{"compound": "hydroxylated (-111) surface of monoclinic HfO2 with 2.3 terminal and 2.3 bridging OH groups per nm²", "system": "surface O atom (bonded to 3 Hf, and to Hf of the adsorbate; 1.0 Å below the adsorbate-free surface's top heavy atom) beside the adsorbed product of the step O-H* + O-Hf(NEtMe)3* → (O)2Hf(NEtMe)2* + HNEtMe (earlier: Hf(NEtMe)4 binds at O-H and loses NEtMe as HNEtMe), coverage = 0.76/nm2", "method": "r2SCAN+rVV10", "remark": "the product may have lower forms", "shortest bond length O-Hf [Å]": 2.07, "longest bond length O-Hf [Å]": 2.47, "bond length O-Hf (to the adsorbate) [Å]": 2.30}
{"compound": "reaction Ta(NH)* → Ta* + NH* on N-terminated ε-TaN(10-11)", "method": "RPBE//rev-vdW-DF2", "remark": "this method puts whole depositions too far uphill", "reaction energy (each species adsorbed separately) [eV]": 0.56}
{"compound": "clean Mo(110)", "system": "reaction [C4H9S]* + GaMe3 → Me* + [C4H9S]GaMe2 (GaMe3 = trimethylgallium) at a full inhibitor layer of butanethiol (bound by BuSH → C4H9S* + ½ H2; 5.9 per nm²), 1.54 nm² surface unit cell", "method": "rev-vdW-DF2//r2SCAN+rVV10", "remark": "not checked against measurements; a higher saddle may lie on the way; from a constrained structure, not a true saddle", "transition-state energy (relative to the separated reactants) [eV]": 2.31, "activation barrier (from the adsorbed state) [eV]": 2.65}
{"compound": "surface reaction CH3OH(ads) + O(ads) → CH3O(ads) + OH(ads) on W(110)", "method": "r2SCAN+rVV10//rev-vdW-DF2", "remark": "not checked against measurements", "reaction energy (each species adsorbed separately) [eV]": -0.26}
{"compound": "GaN", "space_group": "P63mc", "system": "perfect basal screw dislocation, Burgers vector 1/3⟨11-20⟩, line along ⟨11-20⟩, core structure: shuffle set, in the middle of a six-membered ring, dipole array with cores 16 Å apart", "method": "r²SCAN", "remark": "not checked against measurements", "smallest bond angle (at the core) [degrees]": 91, "largest bond angle (at the core) [degrees]": 130, "lowest change in an atom's Voronoi volume from the bulk (at the core) [%]": -1.8, "highest change in an atom's Voronoi volume from the bulk (at the core) [%]": 3.2}
{"compound": "Fe3Al2Si4", "space_group": "Cmcm", "system": "geometry optimized at the r²SCAN level, axis convention a < c < b", "method": "PBEsol + Boltzmann transport with a constant mean free path", "remark": "the same calculation in r2SCAN missed its lab check; so anisotropic that a polycrystal's value can lie far from the mean", "ordinary weak-field Hall coefficient at 295 K (negative if electron-like) (field along a) [×10⁻¹⁰ m³/C]": 58.7, "ordinary weak-field Hall coefficient at 295 K (negative if electron-like) (field along b) [×10⁻¹⁰ m³/C]": 4.01, "ordinary weak-field Hall coefficient at 295 K (negative if electron-like) (field along c) [×10⁻¹⁰ m³/C]": 5.36, "ordinary weak-field Hall coefficient at 295 K (negative if electron-like) (averaged over directions) [×10⁻¹⁰ m³/C]": 22.7}
{"compound": "amorphous SiO2 with 4.1 OH per nm²", "system": "reaction EtOH → OEt* + H* (by O-H scission, opening one of the surface's Si-O bonds; EtOH = ethanol), 1.45 nm² cell", "method": "ωB97M-V//r2SCAN+rVV10", "remark": "r2SCAN+rVV10 missed its lab check on barriers; a lower path may exist; one patch of a glass that a learned potential made; the slab has a lower form", "activation barrier (from the adsorbed state) [eV]": 1.45, "transition-state energy (relative to the separated reactants) [eV]": 0.48}
{"compound": "w-Ga0.75Sc0.25N:Gd with Gd at 4.17% of cation sites", "system": "0 GPa, Ga34Sc12Gd2N48 quasirandom supercell, single configuration, one polar domain", "method": "PBEsol", "remark": "not checked against measurements", "elastic constant C11 [GPa]": 271, "elastic constant C12 [GPa]": 135, "elastic constant C13 [GPa]": 116, "elastic constant C33 [GPa]": 234, "elastic constant C44 [GPa]": 71}
{"compound": "the fcc Ir(001) / 6.8 F atoms per nm² / fcc Ir(001) junction", "system": "listed from the bottom up, close-packed rows parallel", "method": "LAK + Landauer transport", "remark": "the same calculation in r2SCAN missed its lab check on sharp joins of pure metals; an idealized interface; a lower structure may exist", "specific resistance [fΩ m²]": 0.628, "mean electron reflection probability [%]": 55.4, "Landauer conductance per area [×10¹⁵ S/m²]": 0.8833}
{"compound": "atomic carbon overlayer on the rhodium (111) surface", "system": "1.01 nm² surface supercell", "method": "rev-vdW-DF2", "remark": "a forced packing, past saturation", "work function (13.9 per nm²) [eV]": 6.05, "mean Bader charge per adsorbate (13.9 per nm²) [e]": -0.23}
{"compound": "the gas-phase reaction HfCl3(NEtMe) → HfCl3 + NEtMe", "method": "r2SCAN-D4//PBE0-D3(BJ)", "remark": "not checked against measurements", "bond dissociation enthalpy at 298 K [kJ/mol]": 381.6}
{"compound": "dissociation step *TiH(NH) → *TiH + *NH on the (100) facet of TiN terminated by both N and Ti", "method": "r2SCAN+rVV10//rev-vdW-DF2", "remark": "the same calculation in rev-vdW-DF2 missed its lab check", "activation barrier from the adsorbed reactant [eV]": 2.46}
{"compound": "manganese–cadmium neutral-atom pair in isolation", "system": "interaction energy as a fraction of the bare internuclear repulsion, lowest state identified", "method": "scalar-relativistic r2SCAN", "remark": "not checked against measurements", "screening function (2.2 Å apart)": 0.000158, "screening function (2.4 Å apart)": 7.71e-05, "screening function (2.6 Å apart)": 2.31e-05, "screening function (2.8 Å apart)": -6.34e-06, "screening function (3 Å apart)": -2.1e-05}
{"compound": "reaction AlCl(OH2)(g) + e⁻ → Al(OH2)⁺(g) + Cl⁻(g) + e⁻", "method": "CCSD(T)//ωB97X-D3(BJ)", "remark": "not checked against measurements", "thermochemical threshold energy at 0 K [eV]": 6.70}
{"compound": "reaction SiCl* → Cl* + Si* on Si/Ti-terminated C54-TiSi2(131) (axes a < b < c)", "method": "RPBE//rev-vdW-DF2", "remark": "the saddle is mainly another motion than the bond's breaking", "activation barrier from the adsorbed reactant [eV]": 0.02}
{"compound": "gaseous AlH(nPr)", "system": "name: hydrido(propyl)aluminium", "method": "CCSD(T)//ωB97X-D3(BJ)", "remark": "not checked against measurements", "vertical ionization energy [eV]": 7.14, "vertical electron affinity [eV]": 0.68, "adiabatic electron affinity [eV]": 1.08, "anion vertical detachment energy [eV]": 1.33}